Within PBE, GeMoSi$_{3}$V (Amm2) is found to have a density of states within about 0.2 eV of the Fermi level of 0.370 states/eV per atom.
Within PBE, MoRh (R$\bar{3}$m) ((0001) biaxial strain, ε$_{∥}$ = +2%, ε$_{⊥}$ = 0) is found to have a density of states within about 0.2 eV of the Fermi level of 0.990 states/eV per atom, a mean Fermi velocity of 5.541 10⁵ m/s, an energy relative to the unstrained cell of 22.20 meV/atom and a mean in-plane stress, positive in tension of 11.33 GPa.
Cu$_{3}$Ni (I4/mmm) (-1% [100] uniaxial strain) was studied in PBEsol (remark: doubtful: the average over energy may be far from the value at the Fermi level itself, and can even change the other way), where its density of states within about 0.2 eV of the Fermi level equals 0.464 states/eV per atom.
Within PW91, Hf2Ta3C5 (R-3m) (-0.5% uniaxial strain along [1-100]) is found to have a density of states within about 0.2 eV of the Fermi level of 0.254 states/eV per atom.
Within PBEsol, Au4Pb2P3Sb (Cm) (-2% uniaxial strain along [100]) is found to have a density of states within about 0.2 eV of the Fermi level of 0.356 states/eV per atom, an energy relative to the unstrained cell of 3.603 meV/atom and a uniaxial stress, positive in tension of -2.410 GPa.
CoNiAu2Sn4 (P2/m) (+3% biaxial strain in the (100) plane) was studied in LDA, where its density of states within about 0.2 eV of the Fermi level equals 0.536 states/eV per atom.
Within LDA, NbRuCuAl (Pmmm) (+2.4% biaxial strain in the (001) plane) is found to have a density of states within about 0.2 eV of the Fermi level of 0.568 states/eV per atom and a mean Fermi velocity of 4.667 10⁵ m/s.
Within WC, C$_{3}$GeTa$_{4}$ (P$\bar{4}$3m) is found to have a density of states within about 0.2 eV of the Fermi level of 0.367 states/eV per atom.
Al$_{2}$As$_{3}$GaInN (Amm2) was studied in PW91, where its density of states within about 0.2 eV of the Fermi level equals 0.173 states/eV per atom.
ScHg2SbO6 (Fm-3m) was studied in PBE (remark: doubtful), where its density of states within about 0.2 eV of the Fermi level equals 0.220 states/eV per atom.
AuGaSSe (P-3m1) was studied in PBE+D3(BJ), where its density of states within about 0.2 eV of the Fermi level equals 0.566 states/eV per atom.
Within PBE, MgHfHg6 (P-6m2) (-2.25% uniaxial strain along [0001], other dimensions held) is found to have a density of states within about 0.2 eV of the Fermi level of 0.489 states/eV per atom, an energy relative to the unstrained cell of 3.184 meV/atom and a uniaxial stress, positive in tension of -2.190 GPa.
A sheet of SnIn2Te4 was studied in LDA, where its density of states within about 0.2 eV of the Fermi level equals 0.268 states/eV per atom.
Within r²SCAN, CsCl-type AuZn is found to have a density of states within about 0.2 eV of the Fermi level of 0.233 states/eV per atom and a mean Fermi velocity of 15.21 10⁵ m/s.
Within SCAN, ZrW2Mo (P2/m) (+1.5% shear strain between [001] and [010]) is found to have a density of states within about 0.2 eV of the Fermi level of 0.773 states/eV per atom and a mean Fermi velocity of 4.957 10⁵ m/s.
Within PBE, ordered CuS$_{0.8}$Se$_{0.2}$ (R3m) is found to have a density of states within about 0.2 eV of the Fermi level of 0.780 states/eV per atom.
C$_{2}$Y (P6/mmm) was studied in LDA+SOC, where its density of states within about 0.2 eV of the Fermi level equals 0.396 states/eV per atom and its mean Fermi velocity equals 6.579 10⁵ m/s.
PdPt (P4/mmm) (on the lattice of NiPt) was studied in PBE, where its density of states within about 0.2 eV of the Fermi level equals 1.322 states/eV per atom and its mean Fermi velocity equals 4.380 10⁵ m/s.
Within PBEsol, InLuPd (P$\bar{6}$2m) (+1% (0001) biaxial strain) is found to have a density of states within about 0.2 eV of the Fermi level of 0.634 states/eV per atom and a mean in-plane stress, positive in tension of 1.372 GPa.
Cu$_{3}$Pd$_{2}$ (P4/mmm) was studied in PBE (remark: doubtful), where its density of states within about 0.2 eV of the Fermi level equals 0.399 states/eV per atom.
ordered Ta$_{0.75}$Nb$_{0.25}$C (Cmmm) (+1.5% [001] uniaxial strain) was studied in PBE, where its density of states within about 0.2 eV of the Fermi level equals 0.329 states/eV per atom and its uniaxial stress, positive in tension equals 7.250 GPa.
Within LDA, Si$_{4}$Ti$_{3}$V (Pm) is found to have a density of states within about 0.2 eV of the Fermi level of 0.521 states/eV per atom.
AgGaOTe (R3m) (at p = 8 GPa) was studied in PBE+D3, where its density of states within about 0.2 eV of the Fermi level equals 0.383 states/eV per atom.
Within LDA, HfZrNi2Si4 (Pm) is found to have a density of states within about 0.2 eV of the Fermi level of 0.281 states/eV per atom.